First-principles data

r²SCAN predicts that tetragonal Au$_2$LaGe$_2$ (I4/mmm, tetragonal) has a principal component of the electric field gradient at the lanthanum site of -0.38 ×10²¹ V/m², a magnitude of the La quadrupole coupling constant of 1.91 MHz, a highest nuclear quadrupole resonance frequency of lanthanum of 0.408 MHz, a principal component of the electric field gradient at the gold site of -9.78 ×10²¹ V/m² and an Au-site field-gradient asymmetry parameter of 0.00.
r2SCAN+U gives a configurationally random alloy of MgCr$_{1.5}$V$_{0.5}$O$_4$ (Fd$\bar{3}$m, cubic) a net spin magnetic moment per atom of 0.00 μ_B/atom.
GW (G₀W₀@r2SCAN) gives monoclinic In$_2$Ag$_2$TeS$_3$ (C2, monoclinic) a calculated band-gap energy of 1.52 eV.
r2SCAN with spin–orbit coupling gives rhombohedral FeCo$_2$NiSe$_6$ (R3, rhombohedral) a μ$_{orb}$ of Ni (spins ∥ c) of 0.029 μB.
r²SCAN gives LaIrGe (Pnma) a magnitude of the Ir quadrupole coupling constant of 522 MHz and a highest nuclear quadrupole resonance frequency of iridium of 261 MHz.
r2SCAN shifted to the HSE06 gap predicts that rhombohedral RbTeF$_6$ (R$\bar{3}$m, rhombohedral) has a calculated absorption edge offset above E$_g$ of 0.02 eV, a photon energy hν at the 10 per micron onset of direct absorption of 1.76 eV, a linear absorption coefficient (direct transitions, 589 nm) of 0.060 per μm and a maximum theoretical PV efficiency for a 0.5-micrometer-thick absorber (direct absorption only) of 11.8 %.
r²SCAN predicts that orthorhombic MnZn$_4$Se$_4$S (Imm2, orthorhombic) has a u$_{rms}$(Se) along a at 298 K of 0.099 angstrom, an rms displacement u$_{rms}$ of Se along [010] at T = 298 K of 0.099 angstrom, an rms vibrational amplitude of selenium in the c direction at 298 K of 0.101 angstrom, a u$_{rms}$(S) along a at 298 K of 0.104 angstrom, an rms displacement u$_{rms}$ of S along [010] at T = 298 K of 0.099 angstrom and an rms vibrational amplitude of sulfur in the c direction at 298 K of 0.105 angstrom.
r²SCAN gives laffittite (HgAgAsS$_3$) a u$_{rms}$(As) along a at 298 K of 0.125 angstrom, an rms displacement u$_{rms}$ of As along [010] at T = 298 K of 0.114 angstrom, an rms vibrational amplitude of arsenic in the c direction at 298 K of 0.113 angstrom, a u$_{rms}$(S) along a at 298 K of 0.121 angstrom, an rms displacement u$_{rms}$ of S along [010] at T = 298 K of 0.115 angstrom and an rms vibrational amplitude of sulfur in the c direction at 298 K of 0.128 angstrom.
r2SCAN with spin–orbit coupling gives p-type transport in triclinic C$_{11}$H$_9$CuIN$_3$O (P$\bar{1}$, triclinic) (remark: The undoped crystal's own electrons and holes change the coefficient by 10 μV/K or more up to 10¹⁹ per cm³ at 900 K, and the second set's often at heavier doping and lower temperature too. Those values, of which some even have their sign reversed, hang on the gap, and on giving electrons and holes the same relaxation time. r2SCAN usually makes a gap too narrow. HSE06 gives these bands a gap of 2.62 eV; The holes are so heavy that they may hop rather than move in bands, which the calculation assumes) a 300 K Seebeck coefficient when doped to 1e+21 carriers per cubic centimeter of 71 uV/K.
r2SCAN+rVV10 shifted to the HSE06 gap predicts that monoclinic VKS$_2$ (C2/c, monoclinic) has a linear absorption coefficient (direct transitions, 589 nm) of 23 per μm.
r2SCAN+U with HSE06's shift predicts that amorphous La$_2$O$_3$/Al$_2$O$_3$-doped SiO$_2$ (15.6 mol% La$_2$O$_3$ and 4.2 mol% Al$_2$O$_3$) (remark: a learned potential made the glass) has a calculated Tauc-plot optical bandgap of 6.407 eV and a n(633 nm) of 1.654.
r²SCAN predicts that the 197Au nuclear gamma resonance (NGR) spectrum of monoclinic Au$_2$Cu$_4$Sr$_3$ (C2/m, monoclinic) has an Au quadrupole splitting of 2.51 mm/s, a principal component of the electric field gradient at the gold site of 23.6 ×10²¹ V/m² and an Au-site field-gradient asymmetry parameter of 0.13.
r²SCAN predicts that Cu2IBr4 (P1) has a stiffness constant D in the magnon dispersion E = Dq² of 160 meV Å² and an A$_{exch}$ of 0.32 pJ/m.
r²SCAN gives tetragonal Ga$_3$Pt$_4$HfY$_2$ (P$\bar{4}$m2, tetragonal) a principal component of the electric field gradient at the hafnium site of 3.32 ×10²¹ V/m², a magnitude of the Hf quadrupole coupling constant of 271 MHz and a highest nuclear quadrupole resonance frequency of hafnium of 58.0 MHz.
r2SCAN with spin–orbit coupling predicts that p-type transport in trigonal Cd$_5$TeSe$_4$ (P3m1, trigonal) (remark: The undoped crystal's own electrons and holes change the coefficient by 10 μV/K or more up to 10¹⁹ per cm³ at 600 K and up to 10¹⁹ at 900 K, and the second set's often at heavier doping and lower temperature too. Those values, of which some even have their sign reversed, hang on the gap, and on giving electrons and holes the same relaxation time. r2SCAN usually makes a gap too narrow. HSE06 gives these bands a gap of 0.58 eV) has a highest power factor normalised by the relaxation time at 300 K of 1.4 ×10¹⁰ W/(m K² s), a highest power factor normalised by the relaxation time at 600 K of 3.5 ×10¹⁰ W/(m K² s) and a highest power factor normalised by the relaxation time at 900 K of 6.2 ×10¹⁰ W/(m K² s).
r2SCAN with spin–orbit coupling gives orthorhombic Pt$_6$IrNi$_5$ (Immm, orthorhombic) a μ$_{orb}$ of Ir (spins ∥ c) of 0.093 μB and an Ir orbital magnetic moment (spin quantization axis along b) of 0.124 μB.